First-principles data

O solute at the (11-22)[1-100] symmetrical tilt grain boundary in hcp Ru, areal solute density 1/0.95 nm⁻² | DFT-r2SCAN (remark: this method missed its lab check) | segregation energy at the most stable site, relative to an interstitial site in bulk Ru (negative = favorable segregation) -0.67 eV